Computed values

GeSiO₄ (No. 47), S substituting for O (next to 3 Ge), 1 out of 32
functional: r2SCAN meta-GGA
energy of substitution: 7.04 eV

YB₆ (yttrium hexaboride) (No. 221), Mg substituting for Y, 1 out of 8
functional: optB86b-vdW
remark: doubtful: it includes the strain energy of another functional's geometry
energy of substitution: 2.92 eV

CaAl₂Te₄ (No. 66), Bi substituting for Te (site 2 of 2), 1 out of 16
functional: DFT (PBEsol)
energy of substitution: 1.93 eV

La2W2O9 (P-1), Se substituting for W (5-fold site), 1 in 4
functional: DFT (PBEsol)
remark: doubtful: it relaxed to a cell whose proportions differ from the given one's by over 8%
energy of substitution: 6.06 eV

LaAl₃O₆ (No. 15), Sr substituting for La, 1 out of 4
functional: vdW-DF-cx
remark: doubtful: it includes the strain energy of another functional's geometry
energy of substitution: 3.57 eV

SnTe₃ (No. 123), Bi substituting for Sn, 1 out of 8
functional: r2SCAN meta-GGA
remark: doubtful
energy of substitution: 0.25 eV

beta-Ti₃Au (No. 223), W substituting for Au, 1 out of 8
functional: BEEF-vdW
energy of substitution: 1.43 eV

alpha-TeO2 (P41212), Y substituting for Te, 1 in 8
functional: MS2
remark: doubtful: it includes the strain energy of another functional's geometry
energy of substitution: -5.65 eV